At the r2SCAN on HSE06 geometries level, the carbon interstitial in Si (charge -1, spin 1/2, about Cs symmetry, nucleus: Si with 1 C at 1.81 Å and 3 Si at 2.32 to 2.44 Å, 2.71 Å from the atom with the most spin) shows a Voronoi spin population of the atom of 0.015 electrons.
At the r2SCAN on HSE06 geometries level, copper on the silicon site in 4H-SiC (4H polytype, charge -2, spin 1/2, on the hexagonal site of Si, about Cs symmetry, nucleus: C with 4 Si at 1.88 to 1.90 Å, 4.76 Å from the atom with the most spin, mean of 4 alike) shows a Voronoi spin population of the atom of 0.009 electrons.